Calculated properties

an O vacancy near the interface of amorphous Al2O3 on bixbyite In2O3(001), 4.8 Å into the bixbyite In2O3 from interface 2, at a site bonded to 4 In by HSE06 (remark: one site in one model; shallow levels aren't counted) => stable charge with the Fermi level at the VBM of bixbyite In2O3 2 e, stable charge with the Fermi level at the CBM of bixbyite In2O3 0.00 e